Relaxed structures from a DFT study of MoO2I2 adsorbed on Mo(321) precovered with 10.8 H per nm²

They can include metastable forms and reference structures, such as a clean host or a free molecule. Learned potentials proposed many of the starting structures, and made any amorphous part.

A slab (H12I2Mo67O2), relaxed in rev-vdW-DF2 with the first 30 atoms held:
83
Lattice="9.9571 0 0 -1.9914 11.1768 0 0 0 25" pbc="T T F"
Mo 0 0 6
Mo 7.966 1.863 6
Mo 5.974 3.726 6
Mo 3.983 5.588 6
Mo 1.991 7.451 6
Mo 0 9.314 6
Mo 2.987 0.532 6.841
Mo 0.996 2.395 6.841
Mo 8.961 4.258 6.841
Mo 6.97 6.121 6.841
Mo 4.978 7.983 6.841
Mo 2.987 9.846 6.841
Mo 5.974 1.065 7.683
Mo 3.983 2.927 7.683
Mo 1.991 4.79 7.683
Mo 0 6.653 7.683
Mo 7.966 8.516 7.683
Mo 5.974 10.379 7.683
Mo 8.961 1.597 8.525
Mo 6.97 3.46 8.525
Mo 4.978 5.322 8.525
Mo 2.987 7.185 8.525
Mo 0.996 9.048 8.525
Mo -0.996 10.911 8.525
Mo 3.983 0.266 9.366
Mo 1.991 2.129 9.366
Mo 0 3.992 9.366
Mo 7.966 5.854 9.366
Mo 5.974 7.717 9.366
Mo 3.983 9.58 9.366
Mo 6.985 0.809 10.219
Mo 5 2.663 10.214
Mo 3.003 4.521 10.201
Mo 1.016 6.385 10.201
Mo -0.992 8.248 10.206
Mo 6.983 10.128 10.215
Mo 6.013 5.025 11.039
Mo 4.014 6.894 11.038
Mo 2.025 8.766 11.046
Mo 0.036 1.312 11.088
Mo 8.001 3.158 11.07
Mo 0.044 10.639 11.08
Mo 3.034 1.856 11.895
Mo 1.017 3.724 11.878
Mo -0.991 5.568 11.884
Mo 6.959 7.46 11.912
Mo 5.002 9.307 11.888
Mo 3.022 11.159 11.875
Mo 4.019 4.232 12.721
Mo 1.993 6.047 12.732
Mo -0.02 7.879 12.72
Mo 8.011 9.771 12.733
Mo 7.975 0.445 12.832
Mo 5.996 2.352 12.799
Mo 7.036 4.816 13.533
Mo 5.011 6.563 13.518
Mo 2.933 8.489 13.481
Mo 0.994 1.128 13.555
Mo 8.993 2.934 13.566
Mo 0.956 10.345 13.554
Mo 3.907 1.626 14.226
H 3.111 6.707 14.18
H 7.183 3.069 14.279
Mo 1.923 3.441 14.336
H 5.189 4.825 14.278
Mo -0.032 5.375 14.341
H 1.144 8.579 14.264
Mo 7.993 7.295 14.405
Mo 5.743 8.871 14.377
Mo 3.973 10.852 14.413
O -0.895 10.521 14.533
H 5.822 1.593 14.583
H 8.009 5.461 15.052
H 3.892 9.099 15.083
H 2.114 11.046 15.053
H 5.306 7.266 15.245
Mo 7.184 10.944 15.177
H 1.459 4.943 15.412
H -0.409 6.869 15.437
H 3.322 2.895 15.488
O 7.349 8.92 15.587
I 0.05 2.261 16.257
I 7.03 0.16 16.983

A slab (H12I2Mo67O2), relaxed in rev-vdW-DF2 with the first 30 atoms held:
83
Lattice="9.9571 0 0 -1.9914 11.1768 0 0 0 25" pbc="T T F"
Mo 0 0 6
Mo 7.966 1.863 6
Mo 5.974 3.726 6
Mo 3.983 5.588 6
Mo 1.991 7.451 6
Mo 0 9.314 6
Mo 2.987 0.532 6.841
Mo 0.996 2.395 6.841
Mo 8.961 4.258 6.841
Mo 6.97 6.121 6.841
Mo 4.978 7.983 6.841
Mo 2.987 9.846 6.841
Mo 5.974 1.065 7.683
Mo 3.983 2.927 7.683
Mo 1.991 4.79 7.683
Mo 0 6.653 7.683
Mo 7.966 8.516 7.683
Mo 5.974 10.379 7.683
Mo 8.961 1.597 8.525
Mo 6.97 3.46 8.525
Mo 4.978 5.322 8.525
Mo 2.987 7.185 8.525
Mo 0.996 9.048 8.525
Mo -0.996 10.911 8.525
Mo 3.983 0.266 9.366
Mo 1.991 2.129 9.366
Mo 0 3.992 9.366
Mo 7.966 5.854 9.366
Mo 5.974 7.717 9.366
Mo 3.983 9.58 9.366
Mo 6.995 0.795 10.221
Mo 5.005 2.659 10.213
Mo 3.004 4.517 10.194
Mo 1 6.402 10.201
Mo -0.982 8.254 10.219
Mo 6.989 10.111 10.216
Mo 0.04 1.307 11.042
Mo 8.005 3.168 11.052
Mo 6.012 5.052 11.052
Mo 4.033 6.917 11.052
Mo 2.012 8.763 11.059
Mo 0.029 10.611 11.055
Mo 5 0.005 11.876
Mo 2.996 1.855 11.863
Mo 0.978 3.726 11.918
Mo -0.973 5.582 11.893
Mo 6.997 7.453 11.916
Mo 4.996 9.311 11.904
Mo 3.957 4.201 12.716
Mo 2.008 6.07 12.662
Mo 8.001 0.459 12.753
Mo 5.976 2.349 12.755
Mo 7.958 9.807 12.777
Mo 0.006 7.921 12.855
Mo 1.086 1.075 13.537
Mo 9.026 2.866 13.508
Mo 6.995 4.829 13.515
Mo 3.007 8.506 13.47
Mo 1.041 10.419 13.501
Mo 4.963 6.651 13.584
H 6.954 1.165 14.162
H 7.102 3.093 14.217
H 5.152 4.824 14.159
H -0.814 10.47 14.248
H 9.227 1.105 14.256
Mo 3.956 1.686 14.339
Mo 7.831 7.219 14.316
Mo 2.037 3.564 14.389
Mo 5.881 9.022 14.368
Mo 3.833 10.903 14.421
Mo -0.196 5.231 14.476
O -0.116 7.283 14.963
H 2.023 1.744 15.087
Mo 1.852 6.784 15.118
H 9.286 3.626 15.217
H 7.882 5.468 15.2
H 3.601 3.179 15.411
H 5.176 1.004 15.64
H 7.179 8.427 15.611
H 5.155 10.25 15.62
O 1.467 4.905 15.765
I 1.931 9.475 16.055
I 4.388 6.683 16.372

A slab (H12I2Mo67O2), relaxed in rev-vdW-DF2 with the first 30 atoms held:
83
Lattice="9.9571 0 0 -1.9914 11.1768 0 0 0 25" pbc="T T F"
Mo 0 0 6
Mo 7.966 1.863 6
Mo 5.974 3.726 6
Mo 3.983 5.588 6
Mo 1.991 7.451 6
Mo 0 9.314 6
Mo 2.987 0.532 6.841
Mo 0.996 2.395 6.841
Mo 8.961 4.258 6.841
Mo 6.97 6.121 6.841
Mo 4.978 7.983 6.841
Mo 2.987 9.846 6.841
Mo 5.974 1.065 7.683
Mo 3.983 2.927 7.683
Mo 1.991 4.79 7.683
Mo 0 6.653 7.683
Mo 7.966 8.516 7.683
Mo 5.974 10.379 7.683
Mo 8.961 1.597 8.525
Mo 6.97 3.46 8.525
Mo 4.978 5.322 8.525
Mo 2.987 7.185 8.525
Mo 0.996 9.048 8.525
Mo -0.996 10.911 8.525
Mo 3.983 0.266 9.366
Mo 1.991 2.129 9.366
Mo 0 3.992 9.366
Mo 7.966 5.854 9.366
Mo 5.974 7.717 9.366
Mo 3.983 9.58 9.366
Mo 6.979 0.807 10.216
Mo 4.991 2.659 10.219
Mo 2.999 4.52 10.206
Mo 1.018 6.378 10.222
Mo -0.982 8.246 10.205
Mo 6.988 10.123 10.191
Mo 0.023 1.311 11.032
Mo 7.997 3.189 11.04
Mo 0.044 10.615 11.043
Mo 6.016 5.046 11.088
Mo 4.027 6.894 11.062
Mo 2.027 8.744 11.055
Mo 4.982 0.011 11.877
Mo 2.963 1.848 11.933
Mo 1.026 3.704 11.926
Mo -0.964 5.574 11.912
Mo 7.018 7.455 11.853
Mo 4.995 9.303 11.869
Mo 7.942 0.468 12.698
Mo 0.002 7.944 12.746
Mo 7.989 9.774 12.737
Mo 5.97 2.36 12.787
Mo 3.958 4.188 12.774
Mo 1.997 6.068 12.77
Mo 0.987 0.94 13.498
Mo 8.989 2.926 13.494
Mo 7.003 4.811 13.526
Mo 5.024 6.695 13.531
Mo 3.02 8.58 13.536
Mo 1.021 10.351 13.535
H 9.087 1.118 14.137
H 7.188 3.061 14.227
Mo 3.973 1.563 14.303
Mo -0.03 5.377 14.333
Mo 7.885 7.194 14.326
H 1.128 8.591 14.266
Mo 5.993 9.085 14.315
H -0.842 10.405 14.298
Mo 3.957 10.83 14.369
O 3.207 6.818 14.547
H 5.841 1.58 14.637
Mo 1.658 3.212 14.593
Mo 3.619 4.928 15.126
H 4.093 9.142 15.148
H 2.092 11.041 15.138
H -0.19 3.461 15.17
H 1.182 1.589 15.26
H 5.597 10.702 15.27
O 1.655 5.046 15.482
H -0.7 6.689 15.517
H 7.338 8.538 15.534
I 6.195 5.487 16.207
I 3.532 2.7 16.855

A slab (H12I2Mo67O2), relaxed in rev-vdW-DF2 with the first 30 atoms held:
83
Lattice="9.9571 0 0 -1.9914 11.1768 0 0 0 25" pbc="T T F"
Mo 0 0 6
Mo 7.966 1.863 6
Mo 5.974 3.726 6
Mo 3.983 5.588 6
Mo 1.991 7.451 6
Mo 0 9.314 6
Mo 2.987 0.532 6.841
Mo 0.996 2.395 6.841
Mo 8.961 4.258 6.841
Mo 6.97 6.121 6.841
Mo 4.978 7.983 6.841
Mo 2.987 9.846 6.841
Mo 5.974 1.065 7.683
Mo 3.983 2.927 7.683
Mo 1.991 4.79 7.683
Mo 0 6.653 7.683
Mo 7.966 8.516 7.683
Mo 5.974 10.379 7.683
Mo 8.961 1.597 8.525
Mo 6.97 3.46 8.525
Mo 4.978 5.322 8.525
Mo 2.987 7.185 8.525
Mo 0.996 9.048 8.525
Mo -0.996 10.911 8.525
Mo 3.983 0.266 9.366
Mo 1.991 2.129 9.366
Mo 0 3.992 9.366
Mo 7.966 5.854 9.366
Mo 5.974 7.717 9.366
Mo 3.983 9.58 9.366
Mo 6.985 0.809 10.219
Mo 5 2.663 10.214
Mo 3.003 4.521 10.201
Mo 1.015 6.385 10.201
Mo -0.992 8.248 10.206
Mo 6.983 10.128 10.215
Mo 6.013 5.025 11.039
Mo 4.014 6.894 11.038
Mo 2.025 8.766 11.046
Mo 0.036 1.312 11.088
Mo 8.001 3.158 11.07
Mo 0.044 10.639 11.08
Mo 3.034 1.856 11.895
Mo 1.017 3.724 11.879
Mo -0.991 5.568 11.884
Mo 6.959 7.46 11.912
Mo 5.002 9.307 11.888
Mo 3.022 11.159 11.875
Mo 4.018 4.232 12.722
Mo 1.993 6.047 12.731
Mo -0.02 7.879 12.72
Mo 8.012 9.771 12.732
Mo 7.976 0.444 12.833
Mo 5.996 2.352 12.799
Mo 7.037 4.816 13.533
Mo 5.011 6.563 13.517
Mo 2.933 8.489 13.481
Mo 0.994 1.127 13.556
Mo 8.993 2.933 13.566
Mo 0.956 10.345 13.554
Mo 3.907 1.626 14.226
H 3.111 6.707 14.18
H 7.183 3.069 14.28
Mo 1.922 3.441 14.336
H 5.188 4.824 14.278
Mo -0.031 5.375 14.342
H 1.144 8.58 14.264
Mo 7.993 7.293 14.404
Mo 5.743 8.87 14.378
Mo 3.974 10.853 14.413
O -0.894 10.522 14.533
H 5.822 1.594 14.584
H 8.012 5.459 15.053
H 3.892 9.099 15.081
H 2.115 11.045 15.052
H 5.307 7.266 15.245
Mo 7.185 10.943 15.178
H 1.456 4.939 15.417
H -0.408 6.871 15.436
H 3.324 2.897 15.486
O 7.351 8.921 15.586
I 0.051 2.257 16.259
I 7.03 0.157 16.983

A slab (H12I2Mo67O2), relaxed in rev-vdW-DF2 with the first 30 atoms held:
83
Lattice="9.9571 0 0 -1.9914 11.1768 0 0 0 25" pbc="T T F"
Mo 0 0 6
Mo 7.966 1.863 6
Mo 5.974 3.726 6
Mo 3.983 5.588 6
Mo 1.991 7.451 6
Mo 0 9.314 6
Mo 2.987 0.532 6.841
Mo 0.996 2.395 6.841
Mo 8.961 4.258 6.841
Mo 6.97 6.121 6.841
Mo 4.978 7.983 6.841
Mo 2.987 9.846 6.841
Mo 5.974 1.065 7.683
Mo 3.983 2.927 7.683
Mo 1.991 4.79 7.683
Mo 0 6.653 7.683
Mo 7.966 8.516 7.683
Mo 5.974 10.379 7.683
Mo 8.961 1.597 8.525
Mo 6.97 3.46 8.525
Mo 4.978 5.322 8.525
Mo 2.987 7.185 8.525
Mo 0.996 9.048 8.525
Mo -0.996 10.911 8.525
Mo 3.983 0.266 9.366
Mo 1.991 2.129 9.366
Mo 0 3.992 9.366
Mo 7.966 5.854 9.366
Mo 5.974 7.717 9.366
Mo 3.983 9.58 9.366
Mo 6.984 0.801 10.22
Mo 4.992 2.673 10.23
Mo 3.008 4.521 10.226
Mo 1.006 6.382 10.171
Mo -0.992 8.252 10.207
Mo 6.976 10.124 10.214
Mo 0.029 1.31 11.047
Mo 2.018 8.763 11.023
Mo 0.03 10.637 11.037
Mo 8.011 3.168 11.071
Mo 6.003 5.061 11.12
Mo 4.026 6.908 11.081
Mo 2.995 1.855 11.876
Mo 1.005 3.722 11.903
Mo -0.982 5.59 11.877
Mo 7 7.465 11.873
Mo 4.997 9.294 11.882
Mo 3.014 11.155 11.892
Mo 1.956 6.106 12.697
Mo -0.024 7.945 12.693
Mo 7.984 9.813 12.73
Mo 7.97 0.478 12.778
Mo 5.943 2.363 12.756
Mo 4.023 4.232 12.858
Mo 8.979 2.952 13.495
Mo 7.106 4.856 13.527
Mo 2.959 8.466 13.528
Mo 0.962 10.392 13.494
Mo 1.01 1.061 13.571
Mo 4.973 6.659 13.627
H 9.142 1.178 14.225
H 7.068 3.022 14.174
H 1.128 8.64 14.187
Mo 3.938 1.535 14.319
Mo 7.987 7.275 14.338
Mo 5.89 9.024 14.313
H -0.853 10.467 14.304
Mo 3.879 10.884 14.34
Mo 1.965 3.331 14.384
Mo 0.1 5.412 14.409
H 5.717 10.967 14.708
O 4.188 5.162 14.784
H 8.582 4.251 14.863
H 6.514 6.111 14.867
H 2.01 10.917 15.043
H 1.145 1.856 15.243
Mo 2.614 6.292 15.212
H 5.53 1.27 15.351
H 7.252 8.527 15.523
H 3.327 2.739 15.578
O 1.533 4.658 15.761
I 3.85 8.617 16.353
I -0.029 7.287 16.512

A slab (H12I2Mo67O2), relaxed in rev-vdW-DF2 with the first 30 atoms held:
83
Lattice="9.9571 0 0 -1.9914 11.1768 0 0 0 25" pbc="T T F"
Mo 0 0 6
Mo 7.966 1.863 6
Mo 5.974 3.726 6
Mo 3.983 5.588 6
Mo 1.991 7.451 6
Mo 0 9.314 6
Mo 2.987 0.532 6.841
Mo 0.996 2.395 6.841
Mo 8.961 4.258 6.841
Mo 6.97 6.121 6.841
Mo 4.978 7.983 6.841
Mo 2.987 9.846 6.841
Mo 5.974 1.065 7.683
Mo 3.983 2.927 7.683
Mo 1.991 4.79 7.683
Mo 0 6.653 7.683
Mo 7.966 8.516 7.683
Mo 5.974 10.379 7.683
Mo 8.961 1.597 8.525
Mo 6.97 3.46 8.525
Mo 4.978 5.322 8.525
Mo 2.987 7.185 8.525
Mo 0.996 9.048 8.525
Mo -0.996 10.911 8.525
Mo 3.983 0.266 9.366
Mo 1.991 2.129 9.366
Mo 0 3.992 9.366
Mo 7.966 5.854 9.366
Mo 5.974 7.717 9.366
Mo 3.983 9.58 9.366
Mo 6.981 0.804 10.215
Mo 4.99 2.658 10.212
Mo 3.003 4.53 10.209
Mo 1.015 6.393 10.211
Mo -0.988 8.255 10.183
Mo 6.982 10.12 10.214
Mo 8.003 3.17 11.047
Mo 2.016 8.771 11.033
Mo 0.038 1.299 11.053
Mo 6.021 5.057 11.066
Mo 4.018 6.912 11.077
Mo 0.04 10.613 11.064
Mo 2.987 1.835 11.915
Mo 1.003 3.724 11.893
Mo -0.977 5.6 11.889
Mo 6.976 7.47 11.893
Mo 4.998 9.319 11.882
Mo 2.982 11.173 11.902
Mo 7.952 0.501 12.738
Mo 3.984 4.203 12.708
Mo 7.966 9.798 12.734
Mo 5.98 2.362 12.76
Mo 2.057 6.083 12.784
Mo 0.001 7.957 12.763
Mo 0.974 1.001 13.498
Mo 8.968 2.929 13.518
Mo 6.97 4.826 13.485
Mo 3.041 8.601 13.49
Mo 4.986 6.671 13.576
Mo 0.982 10.343 13.58
H 4.964 4.882 14.204
H 9.089 1.239 14.312
H 7.199 3.1 14.269
Mo -0.138 5.297 14.278
Mo 3.917 1.652 14.367
Mo 1.994 3.522 14.38
Mo 7.957 7.246 14.408
Mo 5.944 9.165 14.403
H 7.469 10.337 14.433
Mo 3.92 10.943 14.363
H 5.773 1.807 14.581
H 6.437 6.113 14.825
O 1.826 5.587 14.882
H 2.03 1.724 14.987
H -0.041 3.582 15.114
Mo 0.97 7.562 15.077
H 3.535 3.131 15.461
H 4.72 0.479 15.643
H 5.374 10.516 15.557
H 7.106 8.405 15.661
O -0.678 6.593 15.797
I 3.888 7.723 16.037
I 0.225 9.888 16.311

A slab (H12Mo66), relaxed in rev-vdW-DF2 with the first 30 atoms held:
78
Lattice="9.9571 0 0 -1.9914 11.1768 0 0 0 25" pbc="T T F"
Mo 0 0 6
Mo 7.966 1.863 6
Mo 5.974 3.726 6
Mo 3.983 5.588 6
Mo 1.991 7.451 6
Mo 0 9.314 6
Mo 2.987 0.532 6.841
Mo 0.996 2.395 6.841
Mo 8.961 4.258 6.841
Mo 6.97 6.121 6.841
Mo 4.978 7.983 6.841
Mo 2.987 9.846 6.841
Mo 5.974 1.065 7.683
Mo 3.983 2.927 7.683
Mo 1.991 4.79 7.683
Mo 0 6.653 7.683
Mo 7.966 8.516 7.683
Mo 5.974 10.379 7.683
Mo 8.961 1.597 8.525
Mo 6.97 3.46 8.525
Mo 4.978 5.322 8.525
Mo 2.987 7.185 8.525
Mo 0.996 9.048 8.525
Mo -0.996 10.911 8.525
Mo 3.983 0.266 9.366
Mo 1.991 2.129 9.366
Mo 0 3.992 9.366
Mo 7.966 5.854 9.366
Mo 5.974 7.717 9.366
Mo 3.983 9.58 9.366
Mo 6.99 0.8 10.23
Mo 5.003 2.662 10.238
Mo 3.018 4.524 10.224
Mo 1.021 6.387 10.212
Mo -0.984 8.254 10.204
Mo 6.981 10.113 10.21
Mo 2.016 8.764 11.043
Mo 0.036 1.314 11.056
Mo 8.009 3.173 11.068
Mo 6.014 5.029 11.071
Mo 4.027 6.901 11.062
Mo 0.028 10.63 11.051
Mo 3.002 1.863 11.881
Mo 1.026 3.721 11.904
Mo -0.973 5.586 11.889
Mo 6.995 7.445 11.907
Mo 4.985 9.32 11.878
Mo 2.996 11.163 11.878
Mo -0.007 7.928 12.748
Mo 7.964 0.464 12.776
Mo 5.98 2.344 12.8
Mo 3.979 4.24 12.816
Mo 2.002 6.089 12.756
Mo 7.955 9.802 12.761
Mo 1.012 1.039 13.534
Mo 8.969 2.927 13.525
Mo 6.984 4.836 13.541
Mo 4.968 6.751 13.484
Mo 2.938 8.518 13.458
Mo 0.986 10.323 13.466
H 6.901 1.184 14.185
Mo -0.065 5.311 14.247
H 9.177 1.143 14.258
Mo 3.921 1.519 14.305
H 7.112 3.139 14.329
Mo 1.884 3.447 14.285
H 5.178 5.01 14.267
Mo 7.895 7.21 14.279
Mo 5.897 9.02 14.336
H -0.864 10.447 14.269
Mo 3.827 10.812 14.354
H 3.743 3.45 14.685
H 2.083 1.7 15.122
H 0.141 3.649 15.173
H 8.166 5.557 15.199
H 7.079 8.26 15.617
H 4.822 0.536 15.667
H 4.958 9.995 15.653
